{"formula": "InAlBN3", "sg": "P3m1, trigonal", "xc": "rev-vdW-DF2", "V/N [A^3/atom]": 10}